Simulation summary

With r²SCAN+rVV10, we obtain for potassium barium silver telluride (KBa<sub>2</sub>Ag<sub>3</sub>Te<sub>6</sub>) (No. 71) a calculated E<sub>gap</sub> of 0.00 eV.
With r²SCAN+D4, we obtain for gold chloride (AuCl) (No. 154) a ΔH<sub>f</sub> of -0.23 eV per atom. In the lab, AuCl (I41/amd) shows a formation enthalpy of -34 kJ/mol (298 K).
With AMSET without the carriers' screening of phonons (r²SCAN's bands fitted to HSE06's, with spin-orbit coupling), we obtain for AgCu2TaSe4 (P-42m) (temperature: 600, bands: hse06, carriers: holes, doping: 19) a μ<sub>p</sub> at 600 K from AMSET of 50 cm²/(V s), an AMSET hole mobility along the second-best axis at 600 K of 38 cm²/(V s), a fraction of hole scattering due to polar phonons in the pure crystal at 600 K of 87 %, a 1/τ<sub>POP</sub> (holes, pure crystal, 600 K) of 35.8 per ps, an AMSET-calculated mobility at 600 K for a hole concentration of 10¹⁹ cm⁻³ of 26 cm²/(V s) and an AMSET electrical conductivity at 600 K for a hole concentration of 10¹⁹ cm⁻³ of 41 S/cm.
With r²SCAN, we obtain for the (111) facet of iron ruthenium beryllium silicide (Fe<sub>2</sub>RuBe<sub>2</sub>Si<sub>3</sub>) (No. 123) (non-spin-polarized) a WF of 4.69 eV.
Calculations on GeWO4 (Pna21) with r²SCANh (remark: without LO-TO splitting) yield a highest Γ-point phonon frequency of 1015 cm-1.
Calculations on intermetallic TlBi (No. 123) with r²SCAN+rVV10 yield a density of 11.10 g/cm^3, a cohesive energy (E<sub>coh</sub>) of 2.44 eV per atom and a N(E<sub>F</sub>) of 0.51 per eV per atom.
Calculations on Zr4N3H (R3m) with linear response in r²SCAN yield an electron-phonon coupling parameter λ<sub>el</sub>-ph of 0.39.
Calculations on Sc3Cu3Sb4 (I-43d) with r²SCAN (remark: with spin-orbit coupling) yield a formation energy with respect to competing phases of 53 meV per atom.